Computed values

bare Ru(0001), RuO4 adsorbed on a full inhibitor layer of ethanethiol (bound by EtSH → C2H5S* + ½ H2; 6.3 per nm²), 1.57 nm² cell by rev-vdW-DF2//r2SCAN+rVV10 (remark: not checked against measurements; it binds more strongly between the inhibitors; the adsorbed precursor is ionized, so this holds only at about one per cell) → molecular adsorption energy, E(surface + molecule) − E(surface) − E(molecule) -1.04 eV
amorphous SiO$_{2}$ with 4.1×10¹⁴ OH/cm², MoCl5 adsorbed on a full inhibitor layer of pinacolborane (bound by HBpin + H* → BC6H12O2* + H2; 2.8 per nm²), less one molecule per cell,, 1.45 nm² cell by HSE06-D3(BJ)//r2SCAN+rVV10 (remark: not checked against measurements; one patch of a glass that a learned potential made; the slab has a lower form) → molecular adsorption energy, E(surface + molecule) − E(surface) − E(molecule) -0.89 eV
amorphous Si$_{3}$N$_{4}$ with surface densities of 4.3 NH$_{2}$ and 4.3 NH per nm², tricarbonyl(2,3-dimethylbutadiene)ruthenium adsorbed on a full inhibitor layer of acetylacetone (enol) (bound by Hacac + NH2* → C5H7O2* + NH3; 3.4 per nm²), 1.16 nm² cell by r2SCAN+rVV10 (remark: not checked against measurements; one patch of a glass that a learned potential made; the slab has a lower form) → molecular adsorption energy, E(surface + molecule) − E(surface) − E(molecule) -0.59 eV
bare tungsten(110), Mo(CO)6 adsorbed on a full inhibitor layer of butyltrihydroxysilane (bound by Si(nBu)(OH)3 → SiC4H11O3* + ½ H2; 5.4 per nm²), 1.48 nm² cell by rev-vdW-DF2//r2SCAN+rVV10 (remark: not checked against measurements) → molecular adsorption energy, E(surface + molecule) − E(surface) − E(molecule) -0.35 eV
amorphous Ta$_{2}$O$_{5}$ with 4.7×10¹⁴ OH/cm², Mo(C6H6)2 adsorbed, 1.27 nm² cell by optB88-vdW//r2SCAN+rVV10 (remark: not checked against measurements; a structure isn't fully relaxed; one patch of a glass that a learned potential made; the slab has a lower form) → molecular adsorption energy, E(surface + molecule) − E(surface) − E(molecule) -1.30 eV
amorphous Al$_{2}$O$_{3}$ with 7.2×10¹⁴ OH/cm², tetrakis(dimethylamido)hafnium adsorbed on a full inhibitor layer of ethanol (bound by EtOH + OH* → C2H5O* + H2O; 5.4 per nm²), 1.11 nm² cell by r2SCAN+rVV10 (remark: not checked against measurements; one patch of a glass that a learned potential made; the slab has a lower form) → molecular adsorption energy, E(surface + molecule) − E(surface) − E(molecule) -0.82 eV
TiN(100) (clean surface), tricarbonyl(cycloheptatriene)molybdenum adsorbed on a full inhibitor layer of butanethiol (bound by BuSH → C4H9S* + ½ H2; 5.6 per nm²), 1.78 nm² cell by optB88-vdW//r2SCAN+rVV10 (remark: not checked against measurements; its electronic state is in doubt; the reference layer relaxed to a lower form) → molecular adsorption energy, E(surface + molecule) − E(surface) − E(molecule) -0.59 eV
amorphous HfO$_{2}$ with 6.7×10¹⁴ OH/cm², tetrakis(ethylmethylamido)hafnium adsorbed on a full inhibitor layer of butanethiol (bound by BuSH + OH* → C4H9S* + H2O; 3.3 per nm²), 1.19 nm² cell by ωB97M-V//r2SCAN+rVV10 (remark: not checked against measurements; one patch of a glass that a learned potential made) → molecular adsorption energy, E(surface + molecule) − E(surface) − E(molecule) -0.98 eV
bare Mo(110), MoCl5 adsorbed on a full inhibitor layer of butanoic acid (bound by nPrCOOH → C4H7O* + O* + ½ H2; 3.9 per nm²), 1.54 nm² cell by optB88-vdW//r2SCAN+rVV10 (remark: not checked against measurements; the adsorbed precursor is ionized, so this holds only at about one per cell) → molecular adsorption energy, E(surface + molecule) − E(surface) − E(molecule) -1.27 eV
bare copper(111), methoxo(methyl)bis(methylcyclopentadienyl)hafnium adsorbed on a full inhibitor layer of pyridine (bound by pyridine → C5H4N* + ½ H2; 4.7 per nm²), less one molecule per cell,, 1.48 nm² cell by rev-vdW-DF2//r2SCAN+rVV10 (remark: not checked against measurements) → molecular adsorption energy, E(surface + molecule) − E(surface) − E(molecule) -0.83 eV